| formula | symmetry | theory | result |
|---|---|---|---|
| rhombohedral Tl₂CaPbO₆ | #146 | HSE06 | calculated least direct gap 1.32 eV; calculated band gap with spin-orbit coupling 1.29 eV; calculated least direct gap with spin-orbit coupling 1.29 eV |
| Pt3CuAs8 | R-3 | r2SCAN | permittivity at 633 nm (ε1) 14; permittivity at 633 nm (ε2) 24 |